DFT results

Mo(110), with half a layer of O in threefold hollows (2×1), etch step HF(g) → F (on 2 Mo) + H (on 1 O) (HF splitting its H-F bond, starting over Mo and O), 1.12 nm² surface cell | r2SCAN+rVV10 | Bader charge of the reacting Mo at the TS 0.43 e | Bader charge of the reacting O at the TS -1.18 e | Bader charge of the reacting F at the TS -0.73 e | Bader charge of the reacting H at the TS 0.69 e